Compound & Symmetry & System & Theory & Remark & Result \\
\hline
Fe3Al & I4/mmm & (100) face, 4.0 Å thick layer & HSE06 & doubtful: the run may have ended in a false, metastable or unconverged electronic or spin state & electronic density of states near the Fermi level (within about 0.2 eV) 0.342 states/eV per atom; spin polarization near EF -16.00 % \\
NpCuPO & P4/nmm & (100) face, 5.6 Å thick layer & optPBE-vdW & - & electronic density of states near the Fermi level (within about 0.2 eV) 1.409 states/eV per atom; spin polarization near EF 84.01 %; maximum spin magnetic moment on a single atom 3.359 μB \\
RuCuAl2 & Fm-3m & - & PBEsol & - & electronic density of states near the Fermi level (within about 0.2 eV) 0.401 states/eV per atom; Fermi-surface average of vF 6.865 10⁵ m/s; arithmetic mean of the Voigt and Reuss shear moduli 56.38 GPa; Young's modulus (Voigt–Reuss–Hill average) 152.7 GPa; elastic constant C11 200.6 GPa; elastic constant C12 162.2 GPa \\
LaFe2Si & - & thin (11-20)-oriented layer, ≈8-Å-thick layer with the outermost Fe substituted by Os, indices in the ordered crystal's lattice basis & r2SCAN & - & electronic density of states near the Fermi level (within about 0.2 eV) 0.620 states/eV per atom; spin polarization near EF -16.15 %; maximum spin magnetic moment on a single atom 2.440 μB \\
CaRh2GeP & I4mm & (100) face, 8.0 Å thick layer & PBEsol & - & electronic density of states near the Fermi level (within about 0.2 eV) 0.614 states/eV per atom \\
Ti2InN & - & thin (11-20)-oriented layer, slab thickness of about 9 Å, surface indexed in the ordered cell & r2SCAN & - & electronic density of states near the Fermi level (within about 0.2 eV) 0.535 states/eV per atom \\
SrCaGa2 & Amm2 & (010) face, 6.2 Å thick layer & LDA & - & electronic density of states near the Fermi level (within about 0.2 eV) 0.487 states/eV per atom \\
VMo2B2 & P4/mbm & (101) face, 5.5 Å thick layer & r2SCAN+SOC & - & electronic density of states near the Fermi level (within about 0.2 eV) 0.515 states/eV per atom \\